Q: What does HSE06 give for a Mg atom occupying a B lattice site (MgB) in c-boron nitride (charge +1, spin 1, about C3v symmetry, nucleus: B with 4 N at 1.56 to 1.57 Å, 2.77 Å from the atom with the most spin, mean of 3 alike) (remark: probably depends on the cell's size)?
A: The CQ(¹¹B) is -0.11 MHz, the Voronoi spin population of the atom is -0.003 electrons, the net s-electron spin within the atom's projector augmented-wave sphere is -0.001 electrons and the Np↑ − Np↓ in the atom's PAW sphere is -0.003 electrons.